formula  symmetry  functional  result
Cu4Ti2Zn  Immm  r2SCAN  formation energy -0.1 eV per atom
CoPtS4  C2/m  r2SCAN+rVV10  colour CIELAB (L*) 72; colour CIELAB (a*) 0.00; colour CIELAB (b*) -6; colour CIELAB (C*) 6